Q: What does rev-vdW-DF2 give for ZrF4 (P21/c) (remark: not checked against measurements)?
A: The ΔfH at T = 298 K, harmonic, referenced to Zr(s) + F2(g) at p(F2) = 1 bar is -3.823 eV per atom.

Task: estimate the r²SCAN+rVV10 result for isolated C adatom on an unsupported hBN monolayer (remark: the conduction band edge is a weakly bound state; such values missed their lab check).
Answer: donor ionization energy (0/+1) 4.98 eV, (-1/0) defect level below the bottom of the conduction band 2.31 eV and (-2/-1) defect level below the bottom of the conduction band 0.06 eV

Q: What does RPBE on r²SCAN+rVV10 geometries give for one Zn adatom on free-standing monolayer 1H-MoS2 with a 21.8° pentagon-heptagon tilt boundary containing S-S bonds (remark: not checked against measurements; the saddle is unconfirmed)?
A: The ΔE‡ for passage through the sheet from the most stable site is 0.67 eV.

Q: What does PBEsol + Landauer transport give for the (305)[010] symmetric tilt grain boundary in C11b MoSi2 (remark: the same calculation in r2SCAN missed its lab check on pure metals' clean boundaries; a lower structure may exist; sensitive to the cell, as the crystal has few channels)?
A: The RA product is 11.3 fΩ m², the mean probability of electron backscattering at the interface is 62.7 % and the G/A (Landauer) is 0.05571 ×10¹⁵ S/m².